{"formula": "In₂Ga₂AsSb₃", "sg": "R3̄m", "case": "-2.25% strain along [0001], no Poisson relaxation", "xc": "r2SCAN", "average nearest-neighbor distance ⟨dNN⟩ [Å]": 2.817, "shortest In nearest-neighbour distance [Å]": 2.816, "maximum distance from In to its first-shell neighbors [Å]": 3.066}
{"formula": "CoIrAl₂Cu₂", "sg": "C2/m", "xc": "PBEsol", "average of the 12 shortest interatomic distances from the Al site [Å]": 2.646}
{"formula": "NbW₂Mo₄", "sg": "C2/m", "case": "ε_[001] = -0.8%, uniaxial", "xc": "PBEsol", "average DOS within approximately ±0.2 eV of the Fermi level [states/eV per atom]": 0.489, "uniaxial stress (+ tensile, − compressive) [GPa]": -2.554}
{"formula": "TaNbSi₃C₅", "sg": "P3m1", "case": "ε_[11̄00] = +1%, uniaxial", "xc": "PBEsol", "cell volume per atom [Å3/atom]": 11.9}
{"formula": "In₃Ga₃PSb₅", "sg": "Pm", "xc": "PET-MAD-S 1.6 (machine-learned potential)", "G_VRH [GPa]": 25.46, "aggregate Young's modulus Y (VRH) [GPa]": 64.88, "VRH Poisson's ratio": 0.274, "Vickers hardness predicted by an empirical model [GPa]": 3.844, "vL (polycrystal) [km s⁻¹]": 3.875, "polycrystalline transverse sound velocity [km s⁻¹]": 2.161}
{"formula": "Mn2Au3", "sg": "I4/mmm", "case": "+3% biaxial strain in the (001) plane, other dimensions held", "xc": "PBEsol+DMFT", "calculated band gap [eV]": 0.00}
{"formula": "Sr₂AgSn", "sg": "P2₁/m", "xc": "PBEsol", "bulk modulus B [GPa]": 32}
{"formula": "Zr₈Ir₅RhFe₂", "sg": "Cm", "xc": "HSE06", "average DOS within approximately ±0.4 eV of the Fermi level [states/eV per atom]": 0.537}
{"formula": "Al7P5Sb2", "sg": "R3m", "xc": "SevenNet-0 (machine-learned potential)", "bulk modulus B [GPa]": 72}
{"formula": "VTe2", "sg": "Pnnm", "case": "on the lattice of MnTe2", "xc": "v2-sregTM", "net magnetic moment μ [Bohr magnetons per atom]": 0.00}
{"formula": "TiGeO4", "sg": "Cmmm", "xc": "LDA", "orientationally averaged effective hole mass (harmonic average) [m0]": 1.625}
{"formula": "Pt4CoCu3O8", "sg": "R-3m", "xc": "PBEsol", "cell volume per atom [Å3/atom]": 10.7}